| Crystal | Symmetry | Theory | Remark | Net moment [μB/atom] |
|---|---|---|---|---|
| Li2LaCuAs2 | P3m1 | r2SCAN | - | 0.00 |
| NiNaRb2O3 | Amm2 | r2SCAN | - | 0.00 |
| RbSrI3 | R3c | vdW-DF3-opt2 | - | 0.00 |
| FeCoLaSrO6 | R3 | r2SCAN | the magnetic order is undecided | 0.59 |
| ReCs2I6 | Fm-3m | PBE | - | 0.00 |
| EuSO4 | I4_1/a | r2SCAN+rVV10 | - | 1.17 |
| IrCaO4 | P2/c | r2SCAN | - | 0.00 |
| Mn2BaGeAs | P4/mmm | r2SCAN | - | 0.00 |